Calculated properties

- SrZrAu2 (P4/mmm, #123): PET-OMat-S (machine-learned potential) formation energy per atom -0.57 eV/atom
- Rh2CuV (Fm-3m, #225): PET-MAD-S 1.6 (machine-learned potential) formation energy per atom -0.31 eV/atom
- HfTiCu (I4mm, #107): PET-MAD-S 1.6 (machine-learned potential) formation energy per atom -0.12 eV/atom
- MgSiO3 (Pmma, #51): HSE06+D3(BJ) (remark: doubtful: it includes the strain energy of another functional's geometry) formation energy per atom -2.94 eV/atom; vs measured: MgSiO3 (enstatite, Pbca): formation enthalpy -1548.9 kJ/mol (298 K)
- CsHSe3 (P21): HSE06 formation energy per atom -0.48 eV/atom
- Cd2Cu4S3Se3 (P3m1, #156): r2SCAN formation energy per atom -0.33 eV/atom
- BeAl2SiP4 (I-42m, #121): RPA@r2SCAN formation energy per atom -0.62 eV/atom
- NaBeSb (P-6m2, #187): AM05 formation energy per atom -0.10 eV/atom
- Ir2FeNi (I-4m2, #119): PET-OMat-S (machine-learned potential) formation energy per atom -0.05 eV/atom
- Y2H2Te3Se (Pm, #6): r2SCAN+D3(BJ) formation energy per atom -1.06 eV/atom
- V2TaNbC4 (Pmm2, #25): MACE-MPA-0 (machine-learned potential) formation energy per atom -0.49 eV/atom
- ReTiMo2Te8 (Pmm2, #25): rVV10 formation energy per atom -0.15 eV/atom
- K2CaMgP2 (P-4m2, #115): PET-MAD-S 1.6 (machine-learned potential) formation energy per atom -0.88 eV/atom
- Ta3Co5 (Cmmm): HSE06 formation energy per atom 0.22 eV/atom
- RbNa2BN2 (I4/mmm, #139): LDA formation energy per atom -0.86 eV/atom
- Hf3TaS6Te2 (C2/m, #12): r2SCAN+D3(BJ) formation energy per atom -1.46 eV/atom
- K2ZrF6 (P-31m, #162): PBEsol formation energy per atom -3.40 eV/atom
- Y2PtCu (Fm-3m): PBEsol formation energy per atom -0.73 eV/atom
- Ti2TaWN2 (P4mm, #99): r2SCAN formation energy per atom -0.62 eV/atom
- Pd2AuCu3 (P4/mmm, #123): r2SCAN+SOC formation energy per atom -0.13 eV/atom
- CaRuGa2 (P4/mmm, #123): HSE06 formation energy per atom -0.43 eV/atom
- Zn2GeSiSb2As2 (C2, #5): PBEsol+SOC (remark: doubtful: it includes the strain energy of another functional's geometry) formation energy per atom -0.02 eV/atom
- zinc-blende SiGe: PBEsol formation energy per atom 0.02 eV/atom
- SrCu4Ag (R3m, #160): PBEsol+D3(BJ) formation energy per atom 0.09 eV/atom